Computed values

a free-standing (001) slab of nonpolar orthorhombic (Pbcn) ZrO2 with 5 cation layers (Miller indices referred to a 5.0 × 5.6 × 5.2 Å cell, clean surface) was studied in LDA on r2SCAN+rVV10 geometries (remark: not checked against measurements; the Pbcn crystal isn't quite a minimum), where its surface energy σ (mean of both faces) equals 1.75 J/m^2, its ΔE vs. bulk monoclinic (P21/c) equals 814.8 meV per cation and its magnitude of the vacuum-level offset between the two faces equals 1.06 eV. Within r2SCAN+rVV10, a free-standing (011) film of 12 cation layers cut from polar orthorhombic (Pca21) Hf0.5Zr0.5O2 (polar axis c, Hf and Zr in alternate planes, with 1 × (OH⁻ added on the positive face and H⁺ added on the negative face) per 37 Å² cell) (remark: not checked against measurements) is found to have a surface energy σ (mean of both faces, relative to the crystal and free H2O at 0 K) of 1.40 J/m^2, an energy with respect to the bulk monoclinic (P21/c) phase and isolated H2O at 0 K of 311.4 meV per cation and an E(parent bulk) − E(monoclinic P21/c bulk) of 38.7 meV per cation. a free-standing (110) film of 6 cation layers cut from tetragonal (P42/nmc) HfO2 (indexed on a 3.6 × 3.6 × 5.2 Å cell, with 2 × (O replaced by 2 F) on each face per 26 Å² cell) was studied in r2SCAN on r2SCAN+rVV10 geometries (remark: not checked against measurements; it may have no barrier to the lower form; only metastable), where its surface energy σ (mean of both faces, relative to the crystal and free HF and H2O at 0 K) equals -1.57 J/m^2, its formation energy relative to bulk monoclinic P21/c and gas-phase HF and H2O at 0 K equals -278.5 meV per cation and its magnitude of the vacuum-level offset between the two faces equals 0.00 eV. Within one-shot HSE06 on r2SCAN+rVV10 orbitals and geometries, an unsupported 4-cation-layer slab model of the rutile (P42/mnm) TiO2 (110) surface (cell: 2×1, cell area: 38 Å², H2O uptake: 1 per face per cell) (remark: the same calculation in r2SCAN+rVV10 missed its lab check) is found to have a surface energy σ (mean of both faces, relative to the crystal and free H2O at 0 K) of 0.18 J/m^2 and a total-energy change on adsorption per H2O added to the pristine slab (negative if stabilizing) of -0.669 eV.